Computed values

* In7P2As4Sb (No. 160): r²SCAN+D3(BJ) formation energy per atom -0.32 eV/atom
* PdMn2Nb3 (No. 123): HSE (remark: without LO-TO splitting) top zone-centre optical mode 309 1/cm
* CuLaBaSe3 (No. 63): HSE theoretical lowest direct bandgap 2.248 eV
* Ni4PtZr (No. 216), pressure: 2.5 GPa: GGA-PBEsol theoretical energy band gap 0.00 eV
* Ba2AgAuAs2 (P-6m2): SevenNet-0 (machine-learned potential) atomic volume 28.5 Å³/atom
* WMoS4 (P-6m2), +3% biaxial strain in the (0001) plane: vdW-DF3-opt2 atomic volume 18.7 Å³/atom
* TaTiLaO6 (No. 163): GW (G₀W₀@r²SCAN) theoretical lowest direct bandgap 5.632 eV
* RhHf2Mg (No. 99), pressure: 6 GPa: PBEsol+SOC theoretical energy band gap 0.00 eV